Compound; Symmetry; System; Method; Remark; Result
IrRhZn4Si2; P-6m2, hexagonal; (11-20) face, 4.0 Å film; HISS; -; calculated band gap 0.00 eV
BaHCl2; P2/m, monoclinic; -; hybrid DFT (HSE06); -; calculated band gap 6.81 eV
tetra-auricupride (AuCu); -; Co atom occupying a Cu lattice site, 1 in 16; mBEEF; doubtful: it includes the strain energy of another functional's geometry; ΔE_sub 0.23 eV
Ba4RhO; P2/m, monoclinic; neutral Rh vacancy, 24-atom cell; HSE03; -; mean density of states in a window of roughly ±0.4 eV centred on EF 0.673 states/eV per atom
RhPt2Al4; R-3m; -; r2SCAN+SOC; doubtful: it includes the strain energy of another functional's geometry; formation energy from the elements -1.11 eV atom⁻¹
ZrSn4S2Se8; Cm; sheet, 2 layers; r2SCAN+D3(BJ); -; cleavage energy 0.33 J m⁻²
Ge3Se4; C2/m, monoclinic; (010) face, 7.4 Å film; PBEsol+D3(BJ); doubtful: it includes the strain energy of another functional's geometry; γ_surf 0.62 J m⁻²
SrMg5Se2S4; C2, monoclinic; -; hybrid DFT (HSE06); -; conduction-band effective mass 0.41 m_0
BeHgZn2S4; R3m; (11-20) surface, 5.6 Å film; hybrid DFT (HSE06); -; calculated direct band gap 3.103 eV
YMnSiN; P4/nmm, tetragonal; -; DFT-PBEsol; -; "C13 114.0 GPa; C33 342.6 GPa; C44 86.70 GPa; maximum atom-resolved spin moment 1.363 μ_B; Hill-averaged Poisson ratio 0.311; longitudinal acoustic velocity (polycrystalline average) 6.735 km/s"
zirconium(IV) sulfide; R-3m, rhombohedral; atomically thin sheet, 3 layers; PET-OMat-S+D3(BJ) (machine-learned potential); -; cleavage energy 0.42 J m⁻²
La2Au4AgGa3; C222, orthorhombic; Co atom occupying an Au lattice site (site 2 of 3), 1 in 12; DFT-PBEsol; -; "mean density of states in a window of roughly ±0.4 eV centred on EF 0.589 states/eV per atom; spin polarisation in the vicinity of the Fermi level -0.96 %; cell spin magnetic moment 0.723 μ_B; maximum atom-resolved spin moment 0.788 μ_B"
ZrRh5Si; P4/mmm, tetragonal; Pd atom occupying a Rh lattice site (11-fold site), 1 in 20; DFT-PBEsol; -; mean density of states in a window of roughly ±0.4 eV centred on EF 0.855 states/eV per atom
ZrNb4Mn5; P4/mmm; (101) surface, 6.0 Å film; DFT-PBEsol; -; work function φ 3.92 eV
Y3Au4Si4; Immm, orthorhombic; -; DFT-PBEsol; -; formation energy from the elements -0.81 eV atom⁻¹
HgZnS2; Pmc21; (010) surface, 20.7 Å film; PBEsol+U; doubtful: it includes the strain energy of another functional's geometry; γ_surf 0.25 J m⁻²